DFT results

## tetragonal Sn3Mn5Zr2 (I4/mmm)
r²SCAN results
formation enthalpy: -0.27 eV per atom

## monoclinic Bi2B6O9 (C2)
r2SCAN+rVV10 results
formation enthalpy: -2.22 eV per atom

## rhombohedral Mo4Be3ZnN8 (R3m)
r²SCAN results
formation enthalpy: -0.75 eV per atom

## AuNbSbTe4 (Pnma)
r2SCAN+rVV10 results
formation enthalpy: -0.27 eV per atom

## hexagonal WMnSrO6 (P6322)
r2SCAN+U results
formation enthalpy: -2.46 eV per atom

## tetragonal LaBaGe3 (I-42d)
r²SCAN results
formation enthalpy: -0.73 eV per atom

## Cs2TlCoICl5 (I4/mmm)
r2SCAN+rVV10 results
formation enthalpy: -1.47 eV per atom

## Sc2ZrO5 (P-1), no spin
r²SCAN results
formation enthalpy: -3.76 eV per atom

## monoclinic TiCaBaF7 (P21/c)
r2SCAN+U results
formation enthalpy: -4.01 eV per atom

## triclinic GaBa2O3 (P-1)
r²SCAN results
formation enthalpy: -2.48 eV per atom

## monoclinic NiYBaO4 (C2/m)
HSE results
formation enthalpy: -2.52 eV per atom

## triclinic PtAg4Se3 (P-1)
r2SCAN+rVV10 results
formation enthalpy: -0.15 eV per atom

## monoclinic Ga2Ge7 (P21/m)
r²SCAN results
formation enthalpy: 0.04 eV per atom

## orthorhombic magnesium orthosilicate (Mg2SiO4) (Cmc21)
r²SCAN results
formation enthalpy: -2.87 eV per atom
experiment: Mg2SiO4 (Pnma): formation enthalpy = -2174 kJ/mol (298 K)

## TaNbOs6 (P-6m2)
r²SCAN results
formation enthalpy: -0.10 eV per atom

## orthorhombic TiGa2O4Se (Pba2)
r2SCAN+U+rVV10 results
formation enthalpy: -2.15 eV per atom

## CuBiSb2 (P-3)
r2SCAN+rVV10 results
formation enthalpy: 0.03 eV per atom

## Nb6C (P4/mmm)
r²SCAN results
formation enthalpy: -0.17 eV per atom

## orthorhombic IrTiMnO6 (Pmn21)
r2SCAN+U results
formation enthalpy: -2.02 eV per atom

## AcMn2Si2 (I4/mmm)
r²SCAN results
formation enthalpy: -0.56 eV per atom

## cubic ScTh2Ca (Fm-3m)
r²SCAN results
formation enthalpy: 0.25 eV per atom

## rhombohedral Sc2NiSbO6 (R3)
r2SCAN+U+rVV10 results
formation enthalpy: -2.65 eV per atom

## rhombohedral Mn2Ti3N (R32)
r²SCAN results
formation enthalpy: -0.68 eV per atom

## orthorhombic Ge2SiP4 (Pnma)
r2SCAN+rVV10 results
formation enthalpy: -0.05 eV per atom

## monoclinic Fe3SrRbO6 (P21)
r2SCAN+U results
formation enthalpy: -1.97 eV per atom

## Gd2SnO5 (P21/c)
r2SCAN+rVV10 results
formation enthalpy: -3.11 eV per atom

## trigonal NbNF2 (P-3m1)
r2SCAN+rVV10 results
formation enthalpy: -2.26 eV per atom

## AsCl5 (P4/nmm)
r2SCAN+rVV10 results
formation enthalpy: -0.60 eV per atom

## cubic cadmium selenide (CdSe) (I432)
r2SCAN+rVV10 results
formation enthalpy: -0.48 eV per atom
experiment: CdSe (P63mc): formation enthalpy = -136.1 kJ/mol (298 K)

## tetragonal CoLa2Sb3 (P4/nmm)
r2SCAN+rVV10 results
formation enthalpy: -0.97 eV per atom

## cubic Fr2InCmCl6 (Fm-3m)
HSEsol results
formation enthalpy: -1.98 eV per atom

## orthorhombic Nb2InBaN5 (Pna21)
r²SCAN results
formation enthalpy: -0.89 eV per atom